First-principles data

We ran r2SCAN on r2SCAN+rVV10 geometries on 2H-stacked WSe2 (P63/mmc) in which niobium substitutes for 2% of the tungsten atoms (impurity density 3.2×10²⁰ cm⁻³) (layered bulk, neutral dopants in a periodic supercell, undoped r2SCAN+rVV10 lattice parameters, without SOC) (remark: not checked against measurements) and found that its Fermi level position below the VBM in a rigid-band model of the undoped host with the same number of holes is 0.200 eV and its D(E_F) for rigid bands of the pure host at matched hole density is 2.5e+21 per eV per cm³.
When anatase TiO2 with 4 Ti replaced by Zr in a supercell of 8 formula units (single SQS, zero stress, space group P21, ideal anatase axes with a ≤ b) is calculated with r2SCAN+rVV10 (remark: this method missed its lab check; functionals disagree on how polar it is; the cell is polar, so this may be a frozen ferroelectric's response), the soft TO mode frequency for E ∥ a is 41 cm⁻¹, the soft phonon frequency for polarization along b is 41 cm⁻¹, the soft-mode frequency along the c axis is 41 cm⁻¹, the soft-mode dielectric strength normalised to the sum over all polar phonons (E ∥ a) is 0.12, the soft-mode fraction of the ionic dielectric constant along b is 0.12 and the fraction of the c-axis ionic permittivity due to the soft mode is 0.11.
When the reaction Mo(CO)6 → Mo(CO)5* + CO at a full inhibitor layer of iodoethane (bound by EtI + H* → C2H5* + HI; 4.5 per nm²), less one molecule per cell, on a-Al2O3 (7.2 OH/nm²) (surface cell area 1.11 nm²) is calculated with HSE06-D3(BJ)//r2SCAN+rVV10 (remark: not checked against measurements; one patch of a glass that a learned potential made; the slab has a lower form), the energy change of reaction from isolated reactants to adsorbed products is 0.47 eV.
We ran rev-vdW-DF2//r2SCAN+rVV10 on the etch step (*O)SiF3 + MeOH(g) → *OH + SiF3(OCH3)(g) (MeOH breaking the last Si-O back bond; once the site has reacted with 2 HF) on a-SiO2 (4.1 OH/nm²) (Si site with initial Si-F bond lengths of 1.56, 1.57 and 1.57 Å and Si-O of 1.60 Å, cleavage of the 1.60 Å bond, 1.45 nm² surface cell) (remark: r2SCAN+rVV10 missed its lab check on barriers; one patch of a glass that a learned potential made; one site of one small amorphous model; the surface is metastable, as it has a lower form) and found that its intrinsic activation barrier (referenced to the adsorbed reactants) is 1.14 eV, its ΔE‡ measured from the separated reactants is 0.44 eV and its backward activation energy E_a,b (adsorbed products as reference) is 0.78 eV.
We ran LAK on r2SCAN geometries on a Zn atom (bonded to 5 O; 2.98 Å from the defect) at interstitial H (charge +1; as a hydroxyl; nearest metals Zn at 2.5 Å, Zn at 2.6 Å, In at 2.6 Å, In at 2.6 Å and Zn at 2.8 Å) in amorphous In-Zn-O with In:Zn = 1:2 (remark: such values missed their lab check; a learned potential made the glass) and found that its ⁶⁷Zn quadrupole coupling constant (C_Q) is -16.3 MHz.
When HfO2 with the antipolar Pbca structure (on a (111) polar-phase template at -2% epitaxial strain, each phase in its own minimum-energy orientation) is calculated with HSE06 on r2SCAN+rVV10 geometries (remark: not checked against measurements), the highest occupied level relative to that of the polar Pca2_1 film, aligned at the anions is -0.13 eV and the lowest unoccupied level relative to that of the polar Pca21 film, aligned at the anions is -0.19 eV.
When the second transition state in the aqueous cleavage of the Si-H bond of Si(OH)3-H by HF (3 further explicit waters, etchant at 1 mol/L, associative path; at this point: Si-H breaks and H transfer) is calculated with ωB97M-V/SMD//B3LYP-D4, the Si-H WBO (bond to leaving group) is 0.35, the net atomic charge of the silicon centre from intrinsic atomic orbitals is 1.85 e and the leaving H atom charge (IAO) is -0.28 e.
We ran PBE0-D3(BJ)//ωB97X-D3(BJ) on gaseous AlH2(NEtMe2) (name: (ethyldimethylamine)dihydridoaluminium) (remark: not checked against measurements) and found that its vertical ionization energy is 6.07 eV, its ionization energy (adiabatic) is 5.13 eV, its EA (adiabatic) is 0.21 eV and its vertical detachment energy of the anion is 0.68 eV.
When tetragonal Pt2Si is calculated with PBEsol + Boltzmann transport with electron-phonon scattering (remark: the same calculation in r2SCAN missed its lab check on Hall coefficients for a constant mean free path; so anisotropic that a polycrystal's value can lie far from the mean), the ordinary Hall effect (OHE) coefficient in a weak a-axis magnetic field at 295 K (negative for electrons) is -0.797 ×10⁻¹⁰ m³/C, the ordinary weak-field Hall coefficient at 295 K with the field along the c axis (negative for electron-like carriers) is 0.691 ×10⁻¹⁰ m³/C, the orientation-averaged normal Hall coefficient at 295 K (low field, negative for n-type conduction) is -0.301 ×10⁻¹⁰ m³/C and the μ_Hall (295 K, e-ph scattering only, from direction-averaged quantities) is 7.3 cm² V⁻¹ s⁻¹.
We ran r2SCAN-D4//ωB97X-D3(BJ) on the gas-phase dissociative ionization e⁻ + SnMe2Br2 → SnMe2Br⁺ + Br + 2 e⁻ (remark: not checked against measurements) and found that its thermodynamic threshold (T = 0 K) is 10.42 eV.
We ran r2SCAN+rVV10 on the nonpolar orthorhombic Pbcn polymorph of HfO2 at an Ce cation fraction of 3.12% (fully relaxed, single Hf31CeO64 SQS) and found that its mean Ce charge state from Bader partitioning, positive for electron loss is 2.44 e, its mean Hf charge state from Bader partitioning, positive for electron loss is 2.74 e and its mean O charge state from Bader partitioning, positive for electron loss is -1.36 e.
When an isolated pair of neutral Mg and Y atoms (lowest electronic state found) is calculated with scalar-relativistic r2SCAN, the E_HOMO at R = 3 Å is -3.53 eV.
We ran detailed balance with unit sticking on optB88-vdW//rev-vdW-DF2 on cyclic C(CH2CH3)CH2CH2CH2CH adsorbed on the Ru(0001) surface (remark: the same calculation in rev-vdW-DF2 missed its lab check on binding energies) and found that its log10(k_des/s⁻¹) at 200 °C is 2.0, its log10(k_des/s⁻¹) at 300 °C is 4.8 and its log10(k_des/s⁻¹) at 400 °C is 6.7.
When ZrO2:Ti (Pca2₁, Ti on 3.12% of cation sites) (fully relaxed, single Zr31TiO64 SQS) is calculated with HSE06 on r2SCAN+rVV10 geometries (remark: not checked against measurements), the calculated E_gap (counting any defect levels) is 4.7 eV.
We ran LAK on r2SCAN geometries on an O atom (bonded to 1 In, 2 Ga and 1 Zn; 3.18 Å from the defect) at interstitial H (charge +1; as a hydroxyl; nearest metals Zn at 2.3 Å, In at 2.7 Å, In at 2.7 Å, In at 2.8 Å and Zn at 3.0 Å) in non-crystalline InGaZnO4 formed by cooling at 3 kelvin per picosecond (remark: such values missed their lab check; a learned potential made the glass) and found that its nuclear quadrupole coupling constant C_Q of ¹⁷O is 3.17 MHz.
We ran transition-state theory on r2SCAN+rVV10 on MoCl5 adsorbed on a full inhibitor layer of butanethiol (bound by BuSH → C4H9S* + ½ H2; 6.1 per nm²) on bare (111) face of copper (1.48 nm² supercell, gas pressure 10 Pa) (remark: not checked against measurements; the adsorbed precursor is ionized, so this holds only at about one per cell; with estimated vibrations) and found that its base-10 logarithm of the equilibrium fractional coverage of the intact adsorbate at 400 °C, without reactions is -4.3.